Simulation summary

## HfO2(-111) (monoclinic, hydroxylated, 2.3 terminal OH nm⁻² + 2.3 bridging OH nm⁻²), Cl atom (bonded to Hf of the surface; accepting an H bond from O) of reacted GeCl4 (split into Cl3Ge (on Hf and O) and Cl (on Hf)), adsorbate coverage of 0.76 per nm²
PBEsol ΔSCF on r2SCAN+rVV10 geometries results
remark: not checked against measurements; other products may be lower
ΔBE(Cl 2p3/2) vs. Cl bonded to Ge in GeCl4(g): -3.52 eV